Calculated properties

the reaction Ru(Cp)* → Ru* + (Cp)* on Al-terminated RuAl(100) was studied in rev-vdW-DF2 (remark: this method missed its lab check; no saddle, and the path may rise further; the top lies below the separated reactants or products), where its barrier along the proposed path, relative to the adsorbed reactant equals 1.39 eV.
loss of one H from SiH₃OC(CF₃)(CHC(CF₃)(O))* to form SiH₂OC(CF₃)(CHC(CF₃)(O))* and H* on rhodium (211) was studied in r²SCAN+rVV10//rev-vdW-DF2 (remark: the same calculation in rev-vdW-DF2 missed its lab check; a much lower path may exist; it probably has a faster way to split; no saddle was found on the path; the slab's lower magnetic state isn't used; further bonds break past the saddle), where its barrier along the proposed path, relative to the adsorbed reactant equals 2.41 eV and its peak energy of the proposed reaction pathway with respect to the gaseous reactant equals -0.60 eV.
the elementary step SiH₃* + * → SiH₂* + H* on tetragonal WSi₂(112) with Si termination was studied in optB88-vdW//rev-vdW-DF2 (remark: the same calculation in rev-vdW-DF2 missed its lab check; no saddle, as the path falls straight to the products), where its barrier along the proposed path, relative to the adsorbed reactant equals 0.38 eV.
Within rev-vdW-DF2, SiCl₂I₂(ads) → SiClI₂(ads) + Cl(ads) on TiSi(210) (Si termination, b < c < a setting) (remark: this method missed its lab check; an adsorbate has partly split; it probably has a faster way to split; no saddle was found on the path) is found to have a barrier along the proposed path, relative to the adsorbed reactant of 0.19 eV.
Within rev-vdW-DF2, the reaction Ir(cyclo[CCH2CH2CHCHCH2CH2CH])(Cp)* → Ir(Cp)* + cyclo[CCH2CH2CHCHCH2CH2CH]* on Ir(111) (remark: this method missed its lab check; no saddle was found on the path) is found to have a barrier along the proposed path, relative to the adsorbed reactant of 1.39 eV.
the reaction TiI* → Ti* + I* on Si-terminated C54-TiSi2(111) precovered with 8.8 Si per nm² (slab area 1.36 × 10⁻¹⁴ cm² per cell) was studied in rev-vdW-DF2 (remark: this method missed its lab check on clean surfaces' barriers; no saddle was found on the path), where its barrier along the proposed path, relative to the adsorbed reactant equals 0.89 eV, its maximum energy along the proposed path relative to the separately adsorbed products equals 0.15 eV and its change in peak energy of the proposed reaction pathway from the clean surface, both referenced to the gas phase equals -0.07 eV.
Within r²SCAN+rVV10//rev-vdW-DF2, the reaction Rh(CH3NC(CH2)NCH3)* → Rh* + CH3NC(CH2)NCH3* on Si-terminated MnP-type RhSi(011) (axes b < a < c) (remark: the same calculation in rev-vdW-DF2 missed its lab check; no saddle was found on the path) is found to have a barrier along the proposed path, relative to the adsorbed reactant of 1.25 eV.
Within rev-vdW-DF2, the reaction MoF5* → MoF4* + F* on Mo(111) (remark: this method missed its lab check; it probably has a faster way to split; no saddle, as the path falls straight to the products; a reactant or product has no intact minimum; further bonds break past the saddle) is found to have a barrier along the proposed path, relative to the adsorbed reactant of 0.10 eV and a peak energy of the proposed reaction pathway with respect to the gaseous reactant of -4.85 eV.
Within optB88-vdW//rev-vdW-DF2, the reaction RuO4* → RuO3* + O* on Ru(0001) precovered with 5.9 O per nm² (1.02 nm² cell) (remark: the same calculation in rev-vdW-DF2 missed its lab check on clean surfaces' barriers; a bond is so stretched that an adsorbate may be little more than its pieces; an adsorbed state may be short-lived; a ligand has nearly left the adsorbed molecule; no saddle was found on the path) is found to have a barrier along the proposed path, relative to the adsorbed reactant of 0.00 eV.
TaF₅* → TaF₄* + F* on the N-terminated ε-TaN(10-11) surface was studied in r²SCAN+rVV10//rev-vdW-DF2 (remark: the same calculation in rev-vdW-DF2 missed its lab check; no saddle was found on the path), where its barrier along the proposed path, relative to the adsorbed reactant equals 0.14 eV and its peak energy of the proposed reaction pathway with respect to the gaseous reactant equals -3.78 eV.
Within rev-vdW-DF2, SiHCl₂* -> SiHCl* + Cl* on PtSi(011) with Si termination, in the b < a < c setting (remark: this method missed its lab check; no saddle was found on the path) is found to have a barrier along the proposed path, relative to the adsorbed reactant of 0.27 eV.
the reaction Ni(cyclo[CCHCHCHCH])(Cp)* → Ni(Cp)* + cyclo[CCHCHCHCH]* on Ni(111) was studied in optB88-vdW//rev-vdW-DF2 (remark: the same calculation in rev-vdW-DF2 missed its lab check; no saddle, and the path may rise further), where its barrier along the proposed path, relative to the adsorbed reactant equals 0.88 eV.
the reaction CH2C* → CH2* + C* on Si-terminated hexagonal MoSi2(10-11) was studied in rev-vdW-DF2 (remark: this method missed its lab check; no saddle was found on the path), where its barrier along the proposed path, relative to the adsorbed reactant equals 1.57 eV.
Within rev-vdW-DF2, breakdown of WO(CH₃)Cl₃ already adsorbed on tungsten (110) into WOCl₃* and CH₃* (remark: this method missed its lab check; no saddle, as the path falls straight to the products; further bonds break past the saddle) is found to have a barrier along the proposed path, relative to the adsorbed reactant of 0.17 eV.
the reaction Ni(CH3CH(CH3)NCHCNCH(CH3)CH3)* → Ni* + CH3CH(CH3)NCHCNCH(CH3)CH3* on Si-terminated NiSi2(111) was studied in r²SCAN+rVV10//rev-vdW-DF2 (remark: the same calculation in rev-vdW-DF2 missed its lab check; no saddle, as the path falls straight to the products), where its barrier along the proposed path, relative to the adsorbed reactant equals 0.44 eV.
Within r²SCAN+rVV10//rev-vdW-DF2, SiClI(a) → SiI(a) + Cl(a) on NiSi(111)-Ni/Si (remark: the same calculation in rev-vdW-DF2 missed its lab check; the surface itself rearranges; a bond is so stretched that an adsorbate may be little more than its pieces; no saddle, as the path falls straight to the products; further bonds break past the saddle) is found to have a barrier along the proposed path, relative to the adsorbed reactant of 0.26 eV.
the reaction Co(CH3NC(CH3)NCH2)(Me-amd)* → Co(Me-amd)* + CH3NC(CH3)NCH2* on Co/Si-terminated CoSi(100) (Me-amd: N,N'-dimethylacetamidinate) was studied in optB88-vdW//rev-vdW-DF2 (remark: the same calculation in rev-vdW-DF2 missed its lab check; no saddle, and the path may rise further), where its barrier along the proposed path, relative to the adsorbed reactant equals 0.37 eV.
the reaction SiH* → H* + Si* on Si-terminated IrSi(011) (axes b < a < c) was studied in r²SCAN+rVV10//rev-vdW-DF2 (remark: the same calculation in rev-vdW-DF2 missed its lab check; no saddle, as the path falls straight to the products), where its barrier along the proposed path, relative to the adsorbed reactant equals 0.41 eV.
Within rev-vdW-DF2, Al(CH₃)Cl(a) → Al(CH₃)(a) + Cl(a) on NiAl(110)-Al/Ni (remark: this method missed its lab check; no saddle was found on the path) is found to have a barrier along the proposed path, relative to the adsorbed reactant of 0.40 eV.
ligand loss from Al(CH₃CH(CH₂)CH₃)2Cl* to give Al(CH₃CH(CH₂)CH₃)Cl* and CH₃CH(CH₂)CH₃* on aluminum/cobalt-terminated CoAl(110) was studied in r²SCAN+rVV10//rev-vdW-DF2 (remark: the same calculation in rev-vdW-DF2 missed its lab check; no saddle, as the path falls straight to the products; the slab's lower magnetic state isn't used), where its barrier along the proposed path, relative to the adsorbed reactant equals 0.01 eV and its peak energy of the proposed reaction pathway with respect to the gaseous reactant equals -2.31 eV.
Within RPBE//rev-vdW-DF2, AlH(CH₃)* decomposition to AlH* + CH₃* on an Al-terminated γ-TiAl(110) slab (remark: no saddle was found on the path) is found to have a barrier along the proposed path, relative to the adsorbed reactant of 0.55 eV.
the reaction CoI2* → CoI* + I* on Co(0001) was studied in rev-vdW-DF2 (remark: this method missed its lab check; no saddle was found on the path), where its barrier along the proposed path, relative to the adsorbed reactant equals 0.17 eV.
MoOBr₃* → MoOBr₂* + Br* on the Si-terminated Mo₃Si(110) surface was studied in r²SCAN+rVV10//rev-vdW-DF2 (remark: the same calculation in rev-vdW-DF2 missed its lab check; no saddle, as the path falls straight to the products), where its barrier along the proposed path, relative to the adsorbed reactant equals 0.05 eV.
AlH(CH₃)F(a) → Al(CH₃)F(a) + H(a) on IrAl(110)-Al/Ir was studied in RPBE//rev-vdW-DF2 (remark: a bond is so stretched that an adsorbate may be little more than its pieces; no saddle was found on the path), where its barrier along the proposed path, relative to the adsorbed reactant equals 0.22 eV.
Within optB88-vdW//rev-vdW-DF2, Ti(CH₃)Cl₂* → Ti(CH₃)Cl* + Cl* on the Al-terminated Al₃Ti(110) surface (remark: the same calculation in rev-vdW-DF2 missed its lab check; no saddle was found on the path) is found to have a barrier along the proposed path, relative to the adsorbed reactant of 0.39 eV.
the reaction Cu(dmap)2* → Cu(dmap)* + dmap* on Al-terminated θ-CuAl2(001) precovered with 1.6 dmap per nm² (1.83 nm² cell, dmap: 1-dimethylamino-2-propoxide) was studied in r²SCAN+rVV10//rev-vdW-DF2 (remark: the same calculation in rev-vdW-DF2 missed its lab check on clean surfaces' barriers; the layer rearranges into a higher form than its reference, and a lower one may exist; the surface itself rearranges; the barrier may be far too high, as the top wasn't joined to the reactant; no saddle, as the path falls straight to the products), where its barrier along the proposed path, relative to the adsorbed reactant equals 0.82 eV.
the bond scission of adsorbed Al(CH₃)₂Br that gives Al(CH₃)Br* and CH₃* on the Al-terminated (110) surface of Al₃Ta was studied in rev-vdW-DF2 (remark: this method missed its lab check; no saddle was found on the path; the top lies below the separated reactants or products), where its barrier along the proposed path, relative to the adsorbed reactant equals 0.03 eV and its peak energy of the proposed reaction pathway with respect to the gaseous reactant equals -1.53 eV.